{"formula": "O₂Zr", "sg": "C2/m", "xc": "optB88-vdW", "remark": "doubtful: it includes the strain energy of another functional's geometry", "formation enthalpy [eV per atom]": -3.71, "experimental value": "O2Zr (phase not stated): formation enthalpy = -1097.5 kJ/mol, or -3.7915 eV/atom (single crystal, 298.15 K, combustion calorimetry)"}